1. Co2PdPt3 (P4/mmm): r²SCAN absorption cross section per unit volume of a small sphere in water from 400 to 700 nm 12 μm²/μm³, absorption cross section per unit volume of a small sphere in water from 700 to 1350 nm 3.0 μm²/μm³
2. Zr5AuIn4 (P4/mmm): r²SCAN absorption cross section per unit volume of a small sphere in water from 400 to 700 nm 15 μm²/μm³, absorption cross section per unit volume of a small sphere in water from 700 to 1350 nm 7.0 μm²/μm³
3. BNdPt2 (P6222, no. 180): r²SCAN absorption cross section per unit volume of a small sphere in water from 400 to 700 nm 15 μm²/μm³, absorption cross section per unit volume of a small sphere in water from 700 to 1350 nm 4.6 μm²/μm³
4. Sr2Mg3Zn4Al (P-4m2): r²SCAN absorption cross section per unit volume of a small sphere in water from 400 to 700 nm 22 μm²/μm³, absorption cross section per unit volume of a small sphere in water from 700 to 1350 nm 4.3 μm²/μm³
5. Al3Lu3PtSi2 (P-62m, no. 189): r²SCAN absorption cross section per unit volume of a small sphere in water from 400 to 700 nm 10 μm²/μm³, absorption cross section per unit volume of a small sphere in water from 700 to 1350 nm 4.5 μm²/μm³
6. Hf2Si (I4/mcm): r²SCAN absorption cross section per unit volume of a small sphere in water from 400 to 700 nm 13 μm²/μm³, absorption cross section per unit volume of a small sphere in water from 700 to 1350 nm 5.2 μm²/μm³
7. Bi4La3Pd3 (I-43d, no. 220): r2SCAN+rVV10 absorption cross section per unit volume of a small sphere in water from 400 to 700 nm 12 μm²/μm³, absorption cross section per unit volume of a small sphere in water from 700 to 1350 nm 7.7 μm²/μm³
8. Ca2AgSi (Fm-3m): r²SCAN absorption cross section per unit volume of a small sphere in water from 400 to 700 nm 19 μm²/μm³, absorption cross section per unit volume of a small sphere in water from 700 to 1350 nm 7.3 μm²/μm³